DFT results

At the r2SCAN+rVV10 level, In5Bi6 (Immm) shows a DOS at E_F with SOC of 0.44 per eV per atom.

According to DFT (r2SCAN), orthorhombic LaZr2Si4 (Immm, No. 71) has an EFG tensor eigenvalue V_zz for La of -2.19 ×10²¹ V/m², a La quadrupolar asymmetry parameter η_Q of 0.89, a magnitude of e²qQ/h at the La site of 10.9 MHz, a highest pure quadrupole resonance frequency of lanthanum of 2.14 MHz, an EFG tensor eigenvalue V_zz for Zr of -4.31 ×10²¹ V/m² and a Zr quadrupolar asymmetry parameter η_Q of 0.60.

At the r2SCAN shifted to the HSE06 gap level, tetragonal ordered LiBr0.5Cl0.5 (P-4m2, No. 115) shows an ordinary refractive index at 589 nm of 1.64 and a refractive index at 589 nm for light polarized along c of 1.65.

At the hybrid DFT (HSE06) level, tetragonal Rb3VCl7 (P4/mbm, No. 127) shows a theoretical smallest direct band-gap energy E_g,dir of 2.01 eV.

According to r2SCAN+U, cubic MnInF3 (Pm-3m, No. 221) has a splitting between the top valence band and the next same-spin band of 0.00 eV.

At the DFT (r2SCAN) level, rhombohedral AgIn2S3Cl (R-3m, No. 166) shows a cell volume per atom of 23 Å^3/atom.

According to r2SCAN+U+rVV10, trigonal LiTlMoBr6 (P-3, No. 147) has a size of the spin moment per molybdenum atom with spin-orbit interaction included of 2.23 Bohr magnetons.

According to DFT (r2SCAN), tetragonal EuRu2GeAs (I4mm, No. 107) has a Eu 5d PDOS at E_F (states/eV/Eu atom) of 0.23, a Eu 4f PDOS at E_F (states/eV/Eu atom) of 1.31, a Ru 4d PDOS at E_F (states/eV/Ru atom) of 0.55, a Ge 4s PDOS at E_F (states/eV/Ge atom) of 0.036, a Ge 4p PDOS at E_F (states/eV/Ge atom) of 0.14 and an As 4s PDOS at E_F (states/eV/As atom) of 0.024.